Simulation summary

formula  symmetry  system  method  remark  lowest plasmon energy ħω_p (highest-conductivity or averaged polarization) [eV]
PaTaN3  Cmcm  wavelength: 633, thickness: 10  r²SCAN, for the best-conducting or the mean polarisation  above a zero of ε1 at 1.13 eV that is too damped to count  16.57
KAgCuO₄  C2/m, No. 12  wavelength: 633, thickness: 10  r²SCAN, for the best-conducting or the mean polarisation  -  0.85